Computed values

RuH(PF3)4* → RuH(PF3)3* + PF3* on Ru/Si-terminated RuSi(110) with the CsCl structure was studied in RPBE//rev-vdW-DF2 (remark: no saddle was found on the path), where its barrier along the proposed path, relative to the adsorbed reactant equals 0.28 eV.

the reaction Ru(CH3CH(CH2)CH3)Cl(CO)3* → Ru(CH3C(CH2)CH3)Cl(CO)3* + H* on Al-terminated RuAl(100) was studied in RPBE//rev-vdW-DF2 (remark: the barrier may be too low, as DFT didn't follow the whole path; a much lower path may exist; no saddle was found on the path), where its barrier along the proposed path, relative to the adsorbed reactant equals 1.39 eV.

the reaction AlH3(N(CH3)3)* → AlH3* + N(CH3)3* on Al-terminated θ-CuAl2(001) precovered with 2.2 dmap per nm² (1.83 nm² cell, dmap: 1-dimethylamino-2-propoxide) was studied in optB88-vdW//rev-vdW-DF2 (remark: the same calculation in rev-vdW-DF2 missed its lab check on clean surfaces' barriers; the surface itself rearranges; no saddle, and the path may rise further), where its barrier along the proposed path, relative to the adsorbed reactant equals 0.22 eV and its top of the proposed energy profile, with the gas-phase reactant as the zero of energy equals -0.80 eV.

the reaction MoCp2Cl2* → Mo(cyclo[CCHCHCHCH])CpCl2* + H* on Mo(110) was studied in RPBE//rev-vdW-DF2 (remark: it probably has a faster way to split; no saddle, as the path falls straight to the products; further bonds break past the saddle), where its barrier along the proposed path, relative to the adsorbed reactant equals 0.20 eV and its top of the proposed energy profile, with the gas-phase reactant as the zero of energy equals -0.72 eV.

Within RPBE//rev-vdW-DF2, the reaction Rh(CH2CHCHCH2)(Cp)* → Rh(CH2CHCHCH2)* + (Cp)* on Rh(211) (remark: no saddle, and the path may rise further) is found to have a barrier along the proposed path, relative to the adsorbed reactant of 0.04 eV and a top of the proposed energy profile, with the gas-phase reactant as the zero of energy of -1.21 eV.

the reaction AlH2(Cp)* → AlH(Cp)* + H* on Al/Ni-terminated NiAl(110) was studied in r²SCAN+rVV10//rev-vdW-DF2 (remark: the same calculation in rev-vdW-DF2 missed its lab check; no saddle, as the path falls straight to the products), where its barrier along the proposed path, relative to the adsorbed reactant equals 0.06 eV and its top of the proposed energy profile, with the gas-phase reactant as the zero of energy equals -2.46 eV.

Within rev-vdW-DF2, Zn(C2H5)F(a) → Zn(C2H5)(a) + F(a) on the Ir(111) facet (remark: this method missed its lab check; no saddle was found on the path; the top lies below the separated reactants or products) is found to have a barrier along the proposed path, relative to the adsorbed reactant of 0.12 eV and a top of the proposed energy profile, with the gas-phase reactant as the zero of energy of -1.21 eV.

Within RPBE//rev-vdW-DF2, breakdown of Ru(CH3)(CO)2 already adsorbed on ruthenium (0001) into Ru(CO)2* and CH3* (remark: no saddle, as the path falls straight to the products) is found to have a barrier along the proposed path, relative to the adsorbed reactant of 0.34 eV.

Ni(111): Zn(C2H5)(acac)* -> Zn(C2H5)* + acac* (acac: acetylacetonate) was studied in optB88-vdW//rev-vdW-DF2 (remark: the same calculation in rev-vdW-DF2 missed its lab check; no saddle was found on the path), where its barrier along the proposed path, relative to the adsorbed reactant equals 0.01 eV and its top of the proposed energy profile, with the gas-phase reactant as the zero of energy equals -1.98 eV.

SiHCl2_ads → SiHCl_ads + Cl_ads on silicon-terminated tetragonal MoSi2(112) was studied in r²SCAN+rVV10//rev-vdW-DF2 (remark: the same calculation in rev-vdW-DF2 missed its lab check; no saddle, as the path falls straight to the products), where its barrier along the proposed path, relative to the adsorbed reactant equals 0.21 eV.

Within rev-vdW-DF2, the reaction Al(CH3)Cl* → AlCl* + CH3* on Al/Ir-terminated IrAl(110) (remark: this method missed its lab check; no saddle was found on the path) is found to have a barrier along the proposed path, relative to the adsorbed reactant of 0.36 eV.

Within optB88-vdW//rev-vdW-DF2, Al(CH3)2I(a) → Al(CH3)2(a) + I(a) on the Cu(111) facet (remark: the same calculation in rev-vdW-DF2 missed its lab check; no saddle was found on the path; the top lies below the separated reactants or products) is found to have a barrier along the proposed path, relative to the adsorbed reactant of 0.07 eV and a top of the proposed energy profile, with the gas-phase reactant as the zero of energy of -1.59 eV.